{"compound": "sodium titanium oxide Na3Ti4O9", "space_group": "C2/m, monoclinic", "method": "r2SCAN", "density [g/cm³]": 3.87, "energy above competing phases [meV/atom]": 125, "cohesive energy [eV/atom]": 5.81, "states at Fermi level [per eV per atom]": 0.13}
{"compound": "magnesium zinc arsenide MgZn2As2", "space_group": "P-3m1, trigonal", "method": "r2SCAN", "density [g/cm³]": 5.33, "energy above competing phases [meV/atom]": -21, "cohesive energy [eV/atom]": 2.51}